DFT results

1. La2ZnFeO6 (P21/c): r2SCAN+U volumetric mass density 6.80 g/cm3, E_compound − E_competing phases 20 meV atom⁻¹, total density of states (TDOS) at EF 0.09 per eV per atom
2. orthorhombic Cs₂AgI₃ (Pnma, no. 62): HSEsol magnetization M 0.00 μB per atom